Computed values

pristine GaN (10-10) facet, Ti atom (bonded to 4 Cl, and to 2 N of the surface) of intact adsorbed TiCl4, surface concentration Γ = 1.01 nm⁻² by r²SCAN+rVV10 (remark: partly dissociated, with a bond stretched by over 18%) → minimum Ti–Cl bond length 2.55 Å, length of the longest titanium–chlorine bond 2.62 Å, r(Ti_ads–N_surf) 1.95 Å, z coordinate relative to the highest non-hydrogen atom of the slab without adsorbate 1.3 Å